First-principles data

According to r2SCAN, Mg2Ir5AlB2 (space group P4/mbm) has a mean Bader atomic volume of magnesium of 5.0 Å3, a mean Bader atomic volume of iridium of 20.3 Å3, a mean Bader atomic volume of aluminum of 4.4 Å3 and a mean Bader atomic volume of boron of 6.3 Å3.

According to r2SCAN, Cu$_2$Au$_2$Sb (space group P4/mbm) has an intensity reflection coefficient at 450 nm of 63 %, an intensity reflection coefficient at 550 nm of 65 %, an intensity reflection coefficient at 633 nm of 70 % and an intensity reflection coefficient at 650 nm of 71 %.

At the r2SCAN+rVV10 level, Rb$_3$K$_2$AuBi$_2$ (space group R$\bar{3}$m) shows a main component V$_{zz}$ of the EFG tensor at K of 1.54 ×10²¹ V/m², a K quadrupolar asymmetry parameter η$_Q$ of 0.00, an unsigned quadrupole coupling constant (QCC) of K of 2.25 MHz, a highest nuclear quadrupole resonance frequency of potassium of 1.12 MHz, a main component V$_{zz}$ of the EFG tensor at Bi of 33.3 ×10²¹ V/m² and a Bi quadrupolar asymmetry parameter η$_Q$ of 0.00.

At the r2SCAN level, CaYCuZn (space group F-43m) shows a dip position in the reflection spectrum of 570 nm and a reflectivity at the bottom of the spectral dip of 32 %.

At the r2SCAN level, ZrZnInGa (space group Pmmm) shows a density of states at the Fermi energy of 0.26 per eV per atom.

At the r2SCAN+rVV10 level, Ca3Y3MnSe8 (space group R-3m) shows a first-neighbor distance r(Mn–Se) of 2.79 Å, a first-neighbor distance r(Y–Se) of 2.85 Å and a first-neighbor distance r(Ca–Se) of 2.90 Å.

According to r2SCAN, U$_2$Co$_3$Ge (space group P6$_3$/mmc) has a uranium 6d occupation number per atom of 3.1, an occupied U 6d band center relative to the Fermi level of -2.92 eV, a uranium 5f occupation number per atom of 2.9, an occupied U 5f band center relative to the Fermi level of -1.13 eV, a cobalt 3d occupation number per atom of 7.8 and an occupied Co 3d band center relative to the Fermi level of -1.96 eV.

According to r2SCAN, MoCr$_2$ (space group Cmcm) has a net spin moment of 0.0 μB/atom.

According to r2SCAN + SOC, Ba2HfZrS6 (space group Fm-3m) has an E$_g$ (r2SCAN+SOC) of 0.82 eV.

At the r2SCAN+U level, LiCoP$_2$O$_7$ (space group P1) shows a formation energy per atom of -2.2 eV atom⁻¹.

At the r2SCAN level, Sc$_{10}$Ga$_3$As$_3$ (space group P$\bar{6}$2m) shows a mean Bader atomic volume of scandium of 13.4 Å3, a mean Bader atomic volume of gallium of 30.9 Å3 and a mean Bader atomic volume of arsenic of 30.4 Å3.

In experiments on Na3PS4 (cubic, I-43m), the density is 2.2 g/cm³ (approximate value). At the r2SCAN level, tetragonal Na3PS4 (space group P-421c) shows a theoretical density of 2.22 g/cm³.

At the r2SCAN+rVV10 level, RuBrF$_4$ (space group P1) shows a first-neighbor distance r(Ru–F) of 1.83 Å and a nearest-neighbour spacing d(Br–Br) of 2.35 Å.

According to r2SCAN+rVV10, K4TlBr5 (space group Immm) has an electron density-of-states effective mass of 1.7 m_0, a N$_C$ (300 K) of 5.8e+19 cm⁻³, an energy offset of the second conduction band from the first of 0.04 eV, a hole effective mass m$_p$* of 0.94 m_0, a hole density-of-states effective mass of 4.7 m_0 and an effective density of states for holes at T = 300 K of 2.5e+20 cm⁻³.

At the r2SCAN level, Ba$_3$Pd$_4$P$_4$ (space group C2/m) shows a second-order elastic constant C$_{11}$ of 136 GPa, a second-order elastic constant C$_{12}$ of 69.9 GPa, a second-order elastic constant C$_{13}$ of 51.5 GPa, a second-order elastic constant C$_{22}$ of 134 GPa, a second-order elastic constant C$_{23}$ of 53.4 GPa and a second-order elastic constant C$_{33}$ of 84.1 GPa.

At the r2SCAN level, Sr2PdCuN (space group P4/mmm) shows a formation energy per atom of -0.5 eV atom⁻¹.

At the HSE06 level, Cs2LaYSe4 (space group P-3m1) shows a calculated electronic band gap of 2.8 eV.

At the r2SCAN level, La$_2$Co$_2$Ag (space group Cmmm) shows a largest sphere-integrated spin magnetisation of 1.54 Bohr magnetons.

According to r2SCAN, Zr2NiSn (space group P21/m) has a main component V$_{zz}$ of the EFG tensor at Ni of -1.50 ×10²¹ V/m², a Ni quadrupolar asymmetry parameter η$_Q$ of 0.09, an unsigned quadrupole coupling constant (QCC) of Ni of 5.87 MHz, a highest nuclear quadrupole resonance frequency of nickel of 2.94 MHz, a main component V$_{zz}$ of the EFG tensor at Sn of 7.89 ×10²¹ V/m² and a Sn quadrupolar asymmetry parameter η$_Q$ of 0.50.

At the r2SCAN level, MgZnAl$_4$ (space group Cmc2$_1$) shows a bandwidth of hyperbolic dispersion of 0.00 eV and an average interband contribution to Im(ε) in the 800–2500 nm range of 58.

At the r2SCAN level, LaAgInGa$_2$ (space group I$\bar{4}$m2) shows a formation energy per atom of -0.6 eV atom⁻¹.

According to r2SCAN, BaNiSi (space group Cmce) has a ρ × λ (worst axis) of 50.2 ×10⁻¹⁶ Ω m².

According to r2SCAN+rVV10, C19H16N2O4 (space group P1) has a hull distance of 199 meV per atom, a cohesive energy (E$_{coh}$) of 5.20 eV atom⁻¹ and a theoretical density of 1.51 g/cm³.

At the r2SCAN+U+rVV10 shifted to the HSE06 gap level, Mn2PdO6 (space group P-31m) shows a photon energy hν at the 1 per micron onset of direct absorption of 3.41 eV, a calculated blueshift of the absorption onset from the bandgap of 0.24 eV, a photon energy hν at the 10 per micron onset of direct absorption of 3.62 eV, an α at 589 nm (direct transitions only) of 0.00 per μm and an ideal PCE at 0.5 μm absorber thickness (direct transitions only) of 1.5 %.